First-principles data

r2SCAN meta-GGA run on trigonal Ba1 Cd2 P2 (P-3m1, trigonal), S_P, 1 in 12 finished: lattice constant a = 4.441 Å, length of lattice vector c = 7.577 Å, ⟨d⟩ from the doped site to its 4 NNs = 2.823 Å, relative change in mean atomic volume = 0.533 %